Calculated properties

HSE06+D3 gives TiNBr (Pca21) a net magnetic moment of 0.00 μB per atom.

r²SCAN+U gives Mg2CrO4 (Fd-3m) a net magnetic moment of 0.00 μB per atom.

GGA-PBE gives LuBiO4 (C2/c) a net magnetic moment of 0.00 μB per atom.

r²SCAN gives the rubidium lithium yttrium fluoride RbLi2YF6 (P4/mmm) a net magnetic moment of 0.00 μB per atom.

r²SCAN+rVV10 gives the cesium copper tantalum selenide Cs2CuTaSe4 (C2) a net magnetic moment of 0.00 μB per atom.

r²SCAN+rVV10 gives LaOBr (R-3m) a net magnetic moment of 0.00 μB per atom.

HSE06+D3 predicts that HfSnSe2S (Pmn21) has a net magnetic moment of 0.00 μB per atom.

r²SCAN+U gives the calcium lanthanum vanadium oxide CaLa2VO6 (P21/c) a net magnetic moment of 0.10 μB per atom.

r²SCAN+U gives the copper cobalt fluoride CuCo2F6 (C2/m) a net magnetic moment of 0.56 μB per atom.

GGA-PBE predicts that chi-WCo3 has a net magnetic moment of 0.23 μB per atom.

r²SCAN gives the gadolinium uranium nitride GdU4N5 (P21/m) (remark: the magnetic order is undecided) a net magnetic moment of 0.00 μB per atom.

GGA-PBEsol gives the cesium rubidium mercury fluoride Cs2RbHgF5 (Pmm2) a net magnetic moment of 0.00 μB per atom.

r²SCAN gives the lithium cobalt sulfide Li3Co4S8 (P-3m1) a net magnetic moment of 0.00 μB per atom.

r²SCAN+D3 gives P4S16 (P-1) a net magnetic moment of 0.00 μB per atom.

r²SCAN gives ScCoBi (F-43m) a net magnetic moment of 0.00 μB per atom.

r²SCAN predicts that the sodium copper iron sulfide NaCuFe2S4 (P21/m) has a net magnetic moment of 0.00 μB per atom.

r²SCAN predicts that Si (P3121) has a net magnetic moment of 0.00 μB per atom.

GGA-PBE predicts that the gold chromium oxide Au2CrO4 (I41/amd) has a net magnetic moment of 0.00 μB per atom.

r²SCAN gives TiVN2 (Fd-3m) a net magnetic moment of 0.00 μB per atom.

r²SCAN predicts that the lead gadolinium selenide PbGd2Se4 (Fd-3m) has a net magnetic moment of 0.00 μB per atom.

r²SCAN+rVV10 predicts that PdRhTe2Br2 (C2/m) has a net magnetic moment of 0.00 μB per atom.

r²SCAN+U gives Rb2LiMoF6 (Fm-3m) (remark: the magnetic order is undecided) a net magnetic moment of 0.00 μB per atom.

r²SCAN0 gives elpasolite Rb2NaAlF6 a net magnetic moment of 0.00 μB per atom.

r²SCAN gives NiTi4BN4 (P4/nmm) a net magnetic moment of 0.00 μB per atom.

r²SCAN predicts that the rubidium platinum phosphide RbPt4P (P-1) has a net magnetic moment of 0.00 μB per atom.

r²SCAN+U predicts that the sodium manganese oxide NaMn23O48 (Cmmm) (remark: the magnetic order is undecided) has a net magnetic moment of 0.01 μB per atom.

r²SCAN predicts that Hg3Te2Cl2 (I213) has a net magnetic moment of 0.00 μB per atom.

r²SCAN gives Cs2P4O11 (P1) a net magnetic moment of 0.00 μB per atom.

GGA-PBE gives the rubidium lithium barium hydride RbLi2BaH5 (P4/mmm) a net magnetic moment of 0.00 μB per atom.

r²SCAN gives the Zr-Fe-Co compound Zr2Fe3Co (R-3m) a net magnetic moment of 1.17 μB per atom.

r²SCAN+rVV10 predicts that NbOBr3 (P-421m) has a net magnetic moment of 0.00 μB per atom.

GGA-PBE predicts that the lead iodide PbI2 (P-3m1) has a net magnetic moment of 0.00 μB per atom.